DFT results

With r²SCAN+rVV10, we obtain for RbGaAl2Te5 (Cm) an E<sub>form</sub> of -0.65 eV per atom.